First-principles data

Task: estimate the r²SCAN+rVV10//rev-vdW-DF2 result for the bond scission of adsorbed CHCHC that gives CCHC* and H* on ruthenium (0001) (remark: not checked against measurements).
Answer: ΔrE for separately adsorbed species 0.06 eV